Tetrakis(dimethylamido)hafnium adsorbed on a full inhibitor layer of aniline (bound by aniline → C6H6N* + ½ H2; 3.7 per nm²), less one molecule per cell, on clean Cu(110) surface (lateral cell area 1.08 nm², under 10 Pa of gas) was studied in transition-state theory on r2SCAN+rVV10 (remark: not checked against measurements; with estimated vibrations), where its log10 θ_mol,eq (fractional, non-reactive) at 250 °C equals -3.1.

Within transition-state theory on rev-vdW-DF2//r2SCAN+rVV10, bis(cyclopentadienyl)cobalt adsorbed on a full inhibitor layer of aniline (bound by aniline → C6H6N* + ½ H2; 1.9 per nm²) on clean Ru(0001) surface (lateral cell area 1.57 nm², under 10 Pa of gas) (remark: not checked against measurements; with estimated vibrations) is found to have a log10 θ_mol,eq (fractional, non-reactive) at 250 °C of -4.1.

Within transition-state theory on optB88-vdW//r2SCAN+rVV10, bis(ethylcyclopentadienyl)ruthenium adsorbed on a full inhibitor layer of pentanenitrile (bound by BuCN → C5H8N* + ½ H2; 2.8 per nm²) on clean (100) surface of TiN (lateral cell area 1.78 nm², under 10 Pa of gas) (remark: not checked against measurements; with estimated vibrations) is found to have a log10 θ_mol,eq (fractional, non-reactive) at 250 °C of -4.7.

Methoxo(methyl)bis(methylcyclopentadienyl)hafnium adsorbed on (101)-oriented α-cristobalite SiO2 capped with 4.9 NH2 per nm² of surface (lateral cell area 1.63 nm², under 10 Pa of gas) was studied in transition-state theory on r2SCAN+rVV10 (remark: not checked against measurements; the slab has a lower form; the surface is metastable, as it has a lower form), where its log10 θ_mol,eq (fractional, non-reactive) at 250 °C equals -6.3.

Tetrakis(tert-butoxo)hafnium adsorbed on bare a-HfO2 (lateral cell area 1.19 nm², under 10 Pa of gas) was studied in transition-state theory on rev-vdW-DF2//r2SCAN+rVV10 (remark: this method missed its lab check on desorption; crowded by its periodic images; one patch of a glass that a learned potential made), where its log10 θ_mol,eq (fractional, non-reactive) at 250 °C equals 0.0.

(cyclopentadienyl)tris(dimethylamido)hafnium adsorbed on a full inhibitor layer of (dimethylamino)dimethyl(octyl)silane (bound by SiMe2(nOct)(NMe2) → SiC11H26N* + CH3*; 1.3 per nm²), less one molecule per cell, on clean W(110) surface (lateral cell area 1.48 nm², under 10 Pa of gas) was studied in transition-state theory on rev-vdW-DF2//r2SCAN+rVV10 (remark: not checked against measurements; the inhibitors move aside, over an unknown barrier; with estimated vibrations), where its log10 θ_mol,eq (fractional, non-reactive) at 250 °C equals -1.9.

Tricarbonyl(trimethylenemethane)ruthenium adsorbed on GaN(0001) with θ(OH) = 0.75 and θ(H2O) = 0.25 per top-layer Ga atom (lateral cell area 1.05 nm², under 10 Pa of gas) was studied in transition-state theory on optB88-vdW//r2SCAN+rVV10 (remark: not checked against measurements; the polar slab has an unscreened field; the slab has a lower form), where its log10 θ_mol,eq (fractional, non-reactive) at 250 °C equals -8.0.

Within transition-state theory on ωB97M-V//r2SCAN+rVV10, tetrakis(dimethylamido)hafnium adsorbed on β-Si3N4(0001) functionalized with Si-H (6.0 nm⁻²) and NH (6.0 nm⁻²) (lateral cell area 1.50 nm², under 10 Pa of gas) (remark: not checked against measurements) is found to have a log10 θ_mol,eq (fractional, non-reactive) at 250 °C of -8.0.